Simulation summary

At the HSE06 hybrid DFT level, a nearest-neighbor Na_Sr–Na_Sr pair in tetragonal SrTiO3 (charge -1, spin 1/2, about C1 symmetry, nucleus: Sr with 12 O at 2.63 to 2.92 Å, 2.92 Å from the atom with the most spin) (remark: this charge is never the stable one; some of the distortion may be the host's own; the isotropic part lacks core polarization) shows a principal ⁸⁷Sr hyperfine value (smallest in size) of 3.28 MHz, a principal ⁸⁷Sr hyperfine value (middle in size) of 3.65 MHz and a principal ⁸⁷Sr hyperfine value (largest in size) of 3.84 MHz.

According to HSE06 hybrid DFT, F on O's site next to Sr on Hf's site in monoclinic HfO2 [P21/c] (charge 0, spin 1/2, on the O site with 3 Hf at a mean 2.08 Å, about C1 symmetry, nucleus: Sr with 1 F at 2.30 Å and 6 O at 2.31 to 2.47 Å, part of the defect, 2.37 Å from the atom with the most spin) (remark: this charge is never the stable one; the isotropic part lacks core polarization) has a principal ⁸⁷Sr hyperfine value (smallest in size) of -12.0 MHz, a principal ⁸⁷Sr hyperfine value (middle in size) of -12.0 MHz and a principal ⁸⁷Sr hyperfine value (largest in size) of -28.8 MHz.